With DFT-PBEsol, we obtain for N atoms dispersed at random in the lattice interstices of cubic RuAl intermetallic (Pm-3m, cubic) (c = 11.8/100 per lattice site) a typical distance from N to the nearest N of 3.47 Å, a typical distance from N to the nearest Al of 1.84 Å, a typical distance from N to the nearest Ru of 2.08 Å, a typical distance from Al to the nearest Al of 2.80 Å, a typical distance from Al to the nearest Ru of 2.54 Å and a typical distance from Ru to the nearest Ru of 2.96 Å.